Calculated properties

Calculations on Mn2HgGa (space group P4/mmm) (on the lattice of Mn2ZnGa) with DFT (r2SCAN) yield a calculated bandgap of 0.00 eV.
Calculations on Ni$_2$GeS$_4$ (space group Fd$\bar{3}$m, cubic) (+3% biaxial strain in the (001) plane) with hybrid DFT (HSE06) (remark: doubtful: the cells may differ in a second way, such as a distortion that only some of them made, so their differences needn't come from the stated change) yield a calculated bandgap of 0.00 eV.